Task: estimate the GGA-PBE result for the NiAl₄ (110) surface [I4/m] (17.3 Å film).
Answer: γ_surf 0.8 J/m^2

Task: estimate the GGA-PBEsol result for the (11-20) surface of In2AlNP2 [P3m1] (3.8 Å film).
Answer: γ_surf 0.6 J/m^2